Compound; Space group; System; Functional; Remark; Result
BaPdZnAl; R3m, rhombohedral; (11-20)-oriented surface, 10.9 Å thick; PBEsol; -; surface energy 0.91 J m-2
Ga4Al3N7; Cm, monoclinic; Al-site Mn (Mn_Al) (site 2 of 3), x_Mn = 16.7%; HSE06; -; "calculated width of the largest electronic gap close to EF 1.362 eV; calculated HOMO-LUMO energy gap ΔEHL 1.362 eV; net spin magnetisation per cell 4 μ_B; maximum site-projected spin moment 3.421 μ_B"
Rb4IrO4; I4/m; (100) surface, 4.1 Å film; LDA; not the ground state; E_vac − EF 1.06 eV
ordered Hf0.5Zr1.5CN; Pmm2, orthorhombic; -; BLYP; -; DOS near EF (about ±0.4 eV) 0.242 states/eV per atom
Zr6MoRh; I4/mmm, tetragonal; (100)-oriented surface, 11.6 Å thick; r2SCAN; -; E_vac − EF 3.97 eV
ordered MoSSe0.5Te0.5; Cm, monoclinic; -; rev-vdW-DF2; doubtful; effective mass of electrons 0.60 m₀
CuGeAsS; R3m; -; SevenNet-0 (machine-learned potential); without LO-TO splitting; ω_max(Γ) 346 cm-1
TaRu5Si4; P4/mmm, tetragonal; (110)-oriented surface, 8.2 Å thick; SOGGA; doubtful: it includes the strain energy of another functional's geometry; surface energy 2.54 J m-2